Calculated properties

Pt(111) with 8.4 F/nm² on the terrace, etch step *PtF4 + *F → PtF5(g) (the Pt is an adatom, and takes F from the terrace), 1.07 nm² cell / r²SCAN+rVV10 (remark: its electronic state is in doubt) / r(Pt-F) at the TS, bond formed 2.38 Å / Pt-F interatomic distance at the saddle point, shorter of two bonds the reaction breaks 1.99 Å / Pt-F interatomic distance at the saddle point, longer of two bonds the reaction breaks 3.37 Å / lower bound on the magnitude of the transition-state imaginary frequency 164 cm⁻¹